Calculated properties

When Sr2CrOsO6 (R-3) is calculated with r2SCAN, the density-of-states mass of the electrons is 3.03 mₑ, the electron mass in the lightest direction is 1.83 mₑ, the electron mass in the heaviest direction is 1.99 mₑ, the electrons' distance to the next band at their edge is 0.10 eV, the density-of-states mass of the holes is 4.49 mₑ and the hole mass in the lightest direction is 2.04 mₑ. We ran r2SCAN+rVV10 on NaSi2N3 (Cmc2_1) and found that its density-of-states mass of the electrons is 0.41 mₑ, its electron mass in the lightest direction is 0.39 mₑ, its electron mass in the heaviest direction is 0.44 mₑ, its electrons' distance to the next band at their edge is 0.75 eV, its density-of-states mass of the holes is 3.34 mₑ and its hole mass in the lightest direction is 0.92 mₑ. We ran r2SCAN on BaMgGeS4 (I-4) and found that its density-of-states mass of the electrons is 0.54 mₑ, its electron mass in the lightest direction is 0.43 mₑ, its electron mass in the heaviest direction is 0.62 mₑ, its electrons' distance to the next band at their edge is 2.33 eV, its density-of-states mass of the holes is 1.67 mₑ and its hole mass in the lightest direction is 1.69 mₑ. When OsSbSe (P2_1/c) is calculated with r2SCAN, the density-of-states mass of the electrons is 2.30 mₑ, the electron mass in the lightest direction is 1.12 mₑ, the electron mass in the heaviest direction is 3.44 mₑ, the electrons' distance to the next band at their edge is 0.37 eV, the density-of-states mass of the holes is 4.41 mₑ and the hole mass in the lightest direction is 0.62 mₑ. When cubic perovskite thallium manganese trichloride (Pm-3m) is calculated with r2SCAN+U+rVV10, the density-of-states mass of the electrons is 0.92 mₑ, the electrons' least distance to the next band, among the states near their edge is 0.43 eV, the electron mass in the lightest direction is 0.44 mₑ, the electron mass in the heaviest direction is 0.44 mₑ, the electrons' distance to the next band at their edge is 0.50 eV and the density-of-states mass of the holes is 13.23 mₑ. When Tl3VO4 (P63) is calculated with r2SCAN, the density-of-states mass of the electrons is 2.92 mₑ, the electron mass in the lightest direction is 0.75 mₑ, the electron mass in the heaviest direction is 1.07 mₑ, the electrons' distance to the next band at their edge is 0.31 eV, the density-of-states mass of the holes is 5.14 mₑ and the hole mass in the lightest direction is 0.77 mₑ. When Li2PbGeS4 (I-42m) is calculated with r2SCAN, the density-of-states mass of the electrons is 3.04 mₑ, the electron mass in the lightest direction is 0.44 mₑ, the electron mass in the heaviest direction is 0.54 mₑ, the electrons' distance to the next band at their edge is 1.28 eV, the density-of-states mass of the holes is 2.86 mₑ and the hole mass in the lightest direction is 0.55 mₑ. We ran r2SCAN+rVV10 on Zr2N2ICl (R-3m) and found that its density-of-states mass of the electrons is 2.88 mₑ, its electron mass in the lightest direction is 0.56 mₑ, its electrons' distance to the next band at their edge is 0.00 eV, its density-of-states mass of the holes is 1.66 mₑ, its hole mass in the lightest direction is 0.49 mₑ and its holes' distance to the next band at their edge is 0.00 eV. We ran r2SCAN on Cd2(SO4)S (I-42d) and found that its density-of-states mass of the electrons is 0.39 mₑ, its electron mass in the lightest direction is 0.34 mₑ, its electron mass in the heaviest direction is 0.43 mₑ, its electrons' distance to the next band at their edge is 2.91 eV, its density-of-states mass of the holes is 13.69 mₑ and its hole mass in the lightest direction is 3.83 mₑ. We ran r2SCAN+D4 on As2Xe (P63/mmc) and found that its density-of-states mass of the electrons is 0.21 mₑ, its electrons' least distance to the next band, among the states near their edge is 0.08 eV, its electron mass in the lightest direction is 0.11 mₑ, its electron mass in the heaviest direction is 0.89 mₑ, its electrons' distance to the next band at their edge is 0.22 eV and its density-of-states mass of the holes is 2.04 mₑ. We ran r2SCAN+rVV10 on Sr3Sc2O5Te (P4/mmm) and found that its density-of-states mass of the electrons is 0.52 mₑ, its electron mass in the lightest direction is 0.34 mₑ, its electron mass in the heaviest direction is 0.67 mₑ, its electrons' distance to the next band at their edge is 0.30 eV, its density-of-states mass of the holes is 4.03 mₑ and its hole mass in the lightest direction is 0.46 mₑ. We ran r2SCAN+D4 on tungsten(IV) selenide (WSe2) (P-6m2) and found that its density-of-states mass of the electrons is 2.10 mₑ, its electrons' least distance to the next band, among the states near their edge is 0.81 eV, its electron mass in the lightest direction is 0.64 mₑ, its electron mass in the heaviest direction is 0.65 mₑ, its electrons' distance to the next band at their edge is 0.97 eV and its density-of-states mass of the holes is 1.30 mₑ. When Sc2Cr2Se3S3 (R3) is calculated with r2SCAN+rVV10, the density-of-states mass of the electrons is 2.17 mₑ, the electron mass in the lightest direction is 0.98 mₑ, the electron mass in the heaviest direction is 1.24 mₑ, the electrons' distance to the next band at their edge is 0.56 eV, the density-of-states mass of the holes is 0.72 mₑ and the hole mass in the lightest direction is 0.89 mₑ. We ran r2SCAN+D4 on CuZnSeBr (Pmmn) and found that its density-of-states mass of the electrons is 0.18 mₑ, its electrons' least distance to the next band, among the states near their edge is 1.73 eV, its electron mass in the lightest direction is 0.14 mₑ, its electron mass in the heaviest direction is 0.24 mₑ, its electrons' distance to the next band at their edge is 1.89 eV and its density-of-states mass of the holes is 3.94 mₑ. When AgHgSI (P212121) is calculated with r2SCAN+rVV10, the density-of-states mass of the electrons is 0.30 mₑ, the electron mass in the lightest direction is 0.23 mₑ, the electron mass in the heaviest direction is 0.36 mₑ, the electrons' distance to the next band at their edge is 1.13 eV, the density-of-states mass of the holes is 4.18 mₑ and the hole mass in the lightest direction is 0.83 mₑ. When KSbS2 (C2/c) is calculated with r2SCAN, the density-of-states mass of the electrons is 1.455 mₑ, the electron mass in the lightest direction is 0.447 mₑ, the electron mass in the heaviest direction is 4.108 mₑ, the electrons' distance to the next band at their edge is 0.12 eV, the density-of-states mass of the holes is 1.12 mₑ and the hole mass in the lightest direction is 0.807 mₑ. When dilithium peroxide (Li2O2) (P-62m) is calculated with r2SCAN, the density-of-states mass of the electrons is 3.13 mₑ, the electron mass in the lightest direction is 0.28 mₑ, the electron mass in the heaviest direction is 13.95 mₑ, the electrons' distance to the next band at their edge is 0.23 eV, the density-of-states mass of the holes is 3.92 mₑ and the hole mass in the lightest direction is 1.38 mₑ. When AlSiTe3 (P-31m) is calculated with r2SCAN+D4, the density-of-states mass of the electrons is 1.19 mₑ, the electrons' least distance to the next band, among the states near their edge is 0.00 eV, the electron mass in the lightest direction is 0.38 mₑ, the electron mass in the heaviest direction is 0.64 mₑ, the electrons' distance to the next band at their edge is 0.19 eV and the density-of-states mass of the holes is 2.60 mₑ. We ran r2SCAN+D4 on BiI3 (Cmcm) and found that its density-of-states mass of the electrons is 2.55 mₑ, its electrons' least distance to the next band, among the states near their edge is 0.00 eV, its electron mass in the lightest direction is 0.61 mₑ, its electron mass in the heaviest direction is 2.75 mₑ, its electrons' distance to the next band at their edge is 0.05 eV and its density-of-states mass of the holes is 2.78 mₑ. When Ge2SiH (P1) is calculated with r2SCAN+rVV10, the density-of-states mass of the electrons is 0.37 mₑ, the electron mass in the heaviest direction is 27.98 mₑ, the electrons' distance to the next band at their edge is 0.10 eV, the density-of-states mass of the holes is 0.81 mₑ, the hole mass in the heaviest direction is 33.2 mₑ and the holes' distance to the next band at their edge is 0.01 eV. When hafnium oxysulfide (HfOS) (P4/nmm) is calculated with r2SCAN+rVV10, the density-of-states mass of the electrons is 0.41 mₑ, the electron mass in the lightest direction is 0.32 mₑ, the electron mass in the heaviest direction is 0.72 mₑ, the electrons' distance to the next band at their edge is 1.22 eV, the density-of-states mass of the holes is 1.22 mₑ and the hole mass in the lightest direction is 0.53 mₑ. When Zn3WN4 (P-43m) is calculated with r2SCAN, the density-of-states mass of the electrons is 3.20 mₑ, the electron mass in the lightest direction is 1.10 mₑ, the electron mass in the heaviest direction is 1.10 mₑ, the electrons' distance to the next band at their edge is 0.00 eV, the density-of-states mass of the holes is 2.52 mₑ and the hole mass in the lightest direction is 1.13 mₑ. We ran r2SCAN+rVV10 on potassium bismuth disulfide (KBiS2) (R-3m) and found that its density-of-states mass of the electrons is 0.44 mₑ, its electron mass in the lightest direction is 0.20 mₑ, its electron mass in the heaviest direction is 2.81 mₑ, its electrons' distance to the next band at their edge is 1.40 eV, its density-of-states mass of the holes is 13.50 mₑ and its hole mass in the lightest direction is 1.17 mₑ. When trirutile zinc antimonate is calculated with r2SCAN, the density-of-states mass of the electrons is 0.25 mₑ, the electron mass in the lightest direction is 0.23 mₑ, the electron mass in the heaviest direction is 0.27 mₑ, the electrons' distance to the next band at their edge is 2.54 eV, the density-of-states mass of the holes is 7.28 mₑ and the hole mass in the lightest direction is 1.14 mₑ.